Simulation summary

| Crystal | Symmetry | Theory | Shear modulus [GPa] | Young's modulus [GPa] | lab value |
|---|---|---|---|---|---|
| manganese iron boride MnFeB2 | Pmc21 | r2SCAN | 176 | 404 | - |
| Lu2Hf2Ti2Ga3N3 | Cmc21 | r2SCAN | 90 | 223 | - |
| SrGe2As2 | P42mc | r2SCAN | 28 | 71 | - |
| MnFe5Rh2 intermetallic | Pn-3m | r2SCAN | 61 | 161 | - |
| alpha-PbO2-type tin dioxide | Pbcn | r2SCAN | 91 | 238 | SnO2 (P42/mnm): shear modulus = 101.7 GPa, Young's modulus = 263 GPa (298 K) |
| Ta2N3F | Amm2 | r2SCAN | 68 | 179 | - |
| Sc2InO | P63/mmc | r2SCAN | 75 | 183 | - |
| Cd2SnGeN4 | I-4 | r2SCAN | 60 | 159 | - |
| manganese boride Mn5B6 | Cmmm | r2SCAN | 190 | 451 | - |
| TiW | Pm-3m | r2SCAN | 41 | 115 | - |
| CsScHf3Zr8N16 | R-3m | r2SCAN | 32 | 84 | - |
| Na4Mg3CdZn4Al4S16 | I-4 | r2SCAN | 19 | 52 | - |